Calculated properties

Q: What does PBEsol on r²SCAN+rVV10 geometries give for a polar o-phase (Pca21) Hf0.5Zr0.5O2 (111) film with 5 layers of metal ions and vacuum on both sides (polar c axis, alternating Hf and Zr planes, under +3% biaxial strain, clean surfaces) (remark: not checked against measurements)?
A: The parent-crystal energy at the film's strain, referenced to the bulk monoclinic P21/c phase at zero strain is 118.1 meV per cation and the vacuum level offset ΔE_vac (positive polar face minus negative polar face) is -0.47 eV.

Q: What does LDA on r²SCAN+rVV10 geometries give for a T-phase (P42/nmc) ZrO2 (110) film with 6 layers of metal ions and vacuum on both sides (indices based on a 3.6 × 3.6 × 5.2 Å unit cell, +3% in-plane biaxial strain, no adsorbates, symmetry imposed) (remark: not checked against measurements)?
A: The parent-crystal energy at the film's strain, referenced to the bulk monoclinic P21/c phase at zero strain is 185.7 meV per cation.

Q: What does r²SCAN on r²SCAN+rVV10 geometries give for a polar o-phase (Pca21) HfO2 (011) film with 8 layers of metal ions and vacuum on both sides (polar axis: c, biaxial strain: +1.5%, adsorbates: none) (remark: not checked against measurements)?
A: The parent-crystal energy at the film's strain, referenced to the bulk monoclinic P21/c phase at zero strain is 73.6 meV per cation.